With GGA-PBEsol, we obtain for a (0 0 1) slab of Zr-Ir compound ZrIr (space group No. 63) (6.5 Å slab) a surface energy of 2.22 J/m². With HSE, we obtain for a (1 0 0) slab of Pd-Au-In compound PdAu4In (space group No. 12) (8.7 Å slab) (remark: doubtful: it includes the strain energy of another functional's geometry) a surface energy of 1.03 J/m². Calculations on a (10-10) slab of PbAl2ZrO6 (lead aluminum zirconium oxide) (space group No. 164) (9.0 Å slab) with vdW-DF3-opt2 (remark: doubtful: it includes the strain energy of another functional's geometry) yield a surface energy of 0.32 J/m². With MACE-MPA-0 (machine-learned potential), we obtain for a (1 1 0) slab of Ru-Ni-Al compound RuNi4Al5 (space group No. 83) (13.6 Å slab) a surface energy of 2.08 J/m².